Calculated properties

Rb4MoS4 in P-43m
functional: PBEsol
remark: without LO-TO splitting
ω_max(Γ): 367 1/cm

SnPt2Ca5 in I4/mcm, No. 140
functional: PBEsol
remark: without LO-TO splitting
ω_max(Γ): 222 1/cm